First-principles data

We ran r2SCAN+rVV10 on Zr₂N₂Se (space group No. 194) and found that its static dielectric constant is 22.
We ran DFT-PBEsol on SrCu₂Ga (space group No. 166) (wavelength: 555, thickness: 10) and found that its contrast of the reflectance between polarisations at 555 nm is 31 points.
We ran DFT-PBEsol on La3BN (space group Cmcm) and found that its density is 6.87 g/cm³ and its states at Fermi level is 0.98 per eV per atom.
We ran r2SCAN+rVV10 on ZrSBr (space group No. 59) and found that its density is 4.64 g/cm³, its energy above competing phases is -1 meV/atom, its cohesive energy is 5.28 eV/atom and its states at Fermi level is 0.36 per eV per atom.
We ran r2SCAN+rVV10 on Föppl-structure lithium peroxide and found that its magnetic moment is 0.0 μB/atom.
When orthorhombic lithium hexafluorovanadate(III) is calculated with r2SCAN+U (remark: the magnetic order is undecided), the largest atomic moment is 1.53 μB, the magnetisation is 0.23 T and the lead of parallel spins over the best other order is 0.0 meV per magnetic atom.
We ran DFT-r2SCAN on TaMo2S6 (space group Cm) and found that its density is 5.43 g/cm³, its energy above competing phases is 9 meV/atom, its cohesive energy is 5.15 eV/atom and its states at Fermi level is 0.29 per eV per atom.
We ran r2SCAN+rVV10 on Na₂PbSe₂ (space group No. 164) and found that its formation energy is -1.0 eV/atom.
We ran r2SCAN+rVV10 on Rb₂NaYSb₂ (space group No. 115) and found that its formation energy is -0.8 eV/atom.
When CsNaAu2Te2 (space group Ibam) is calculated with DFT-r2SCAN, the electronic permittivity is 5.77, the lowest optical vibration at Γ is 22 cm⁻¹ and the highest vibration at Γ, with the longitudinal shift is 207 cm⁻¹.
When CsHg₂ (space group No. 74) is calculated with DFT-PBEsol, the magnetic moment is 0.0 μB/atom.
We ran r2SCAN+rVV10 on InBr (space group Fm-3m) and found that its density-of-states mass of the electrons is 0.70 mₑ, its electron mass in the lightest direction is 0.28 mₑ, its electron mass in the heaviest direction is 0.28 mₑ, its electrons' distance to the next band at their edge is 2.08 eV, its density-of-states mass of the holes is 0.69 mₑ and its hole mass in the lightest direction is 0.29 mₑ.
We ran G0W0 with spin-orbit coupling on barium titanium germanate (space group No. 100) and found that its computed band gap is 6.3 eV.
We ran DFT-r2SCAN on AgPb₂InS₄ (space group No. 12) and found that its electronic permittivity is 11.22.
When Cs₂RbAg₃As₂ (space group No. 166) is calculated with r2SCAN+rVV10, the density is 5.42 g/cm³, the energy above competing phases is 34 meV/atom and the cohesive energy is 2.66 eV/atom.
We ran the Bethe-Salpeter equation (on r2SCAN's bands) on NaBaV₃O₉ (space group No. 188) (gap: G0W0) and found that its binding energy of the lowest singlet exciton by the Bethe-Salpeter equation is 2.310 eV, its height of the first bright exciton above the lowest singlet is 858 meV, its separation of the lowest singlet from the first that isn't dark is 0.000 meV, its total oscillator strength of the first bright exciton is 0.23 per nm³, its best-polarised oscillator strength of the first bright exciton is 0.3 per nm³ and its height of the lowest singlet exciton above the lowest triplet is 398.1 meV.
When Sc₂Hf₃Si₃ (space group No. 193) is calculated with DFT-r2SCAN, the volume is 18 Å³/atom.
We ran r2SCAN+D4 on antimony oxybromide (space group No. 63) and found that its formation energy is -1.1 eV/atom.
We ran r2SCAN, Reuss's bound at 300 K on AcB2C2 (space group P4/mbm) and found that its Reuss bulk modulus at 300 K by r2SCAN is 145 GPa.
When SrZnInP₂ (space group No. 166) is calculated with DFT-HSE06, the computed least direct gap is 1.43 eV.
We ran DFT-r2SCAN on Mg₂PdSi (space group No. 216) and found that its magnetic moment is 0.0 μB/atom.
We ran r2SCAN+rVV10 on MgBeSe2 (space group I-42d) and found that its magnetic moment is 0.0 μB/atom.
We ran r2SCAN+rVV10 on NaCaIBr₂ (space group No. 2) and found that its magnetic moment is 0.0 μB/atom.
When Hf₆Zr₂N (space group No. 164) is calculated with DFT-PBEsol, the rise of pressure for each kelvin at fixed volume and 300 K by PBEsol is 2.32 MPa/K and the absolute value of the change of pressure for each kelvin at fixed volume and 300 K by PBEsol is 2.32 MPa/K.
We ran DFT-r2SCAN on scandium carbodiimide (space group No. 155) and found that its density is 2.33 g/cm³, its energy above competing phases is 57 meV/atom and its cohesive energy is 6.23 eV/atom.
When Ta₂Se₃S₃ (space group No. 11) is calculated with vdW-DF3-opt2, the exfoliation energy is 24.8 meV/Å².
When Zr₃Ta₂Ir₃N (space group No. 193) is calculated with DFT-PBEsol, the mean linear thermal expansion at 300 K in the full quasi-harmonic approximation by PBEsol is 7.1 10⁻⁶/K and the share of the other modes' expansion at 300 K that stiffening modes cancel, by PBEsol is 0.0 %.
When rubidium auride (space group No. 141) is calculated with DFT-r2SCAN, the formation energy is -0.3 eV/atom.
When CsFeP (space group No. 129) is calculated with DFT-PBEsol, the volume is 29 Å³/atom.
When K₂SeO₃ (space group No. 147) is calculated with DFT-r2SCAN, the electronic permittivity is 2.51, the lowest optical vibration at Γ is 85 cm⁻¹ and the highest vibration at Γ, with the longitudinal shift is 824 cm⁻¹.
When AgLuTe₂ (space group No. 156) is calculated with DFT-HSE06, the computed least direct gap is 2.46 eV.
When Sr₈Al₁₂O₂₁Te₂ (space group No. 6) is calculated with r2SCAN with independent particles and HSE06's gap, where absorption reaches 1 per μm, the photon energy at which absorption reaches 1 per μm is 3.37 eV.